Computed values

formula  symmetry  case  functional  e²qQ/h for ⁶⁹Ga [MHz]  integrated spin magnetization in the atom's Voronoi volume [electrons]
wurtzite GaN  P63mc  interstitial N next to interstitial N, charge +1, spin 1/2, about C1 symmetry, nucleus: Ga with 4 N at 1.91 to 1.96 Å, 2.45 Å from the atom with the most spin  r2SCAN on HSE06 geometries  20.6  0.009